First-principles data

MgRh$_3$SiB in P$\bar{6}$2m, #189; DFT-r2SCAN; mean atomic volume 12.5 Å³/atom